formula & symmetry & system & method & remark & E_surf [J m⁻²] \\
\hline
BaSiTe3 & #2 & (010) surface plane, 7.7 Å thick film & DFT (LDA) & doubtful: it includes the strain energy of another functional's geometry & 0.28 \\
Sc3Zr2Co2 & C2/m & (001) surface, 7.4 Å film & DFT-PBEsol & - & 1.55 \\
InGaTe3 & C2 & (100) surface, 12.8 Å film & WC & doubtful: it includes the strain energy of another functional's geometry & 0.30 \\
SrScAgTe3 & #11 & (001) surface plane, 9.5 Å thick film & AM05 & doubtful: it includes the strain energy of another functional's geometry & 0.30 \\